Calculated properties

We ran vdW-DF-cx on trigonal PtSnHfSe$_{6}$ (P312, trigonal) (remark: doubtful: it includes the strain energy of another functional's geometry) and found that its formation energy is -0.61 eV/atom.